{"formula": "Mg6O5S", "sg": "P2/m", "case": "-0.75% uniaxial strain along [010]", "xc": "PBEsol", "strain energy [meV atom⁻¹]": 0.519, "stress along the uniaxial loading direction (positive for tension) [GPa]": -1.836}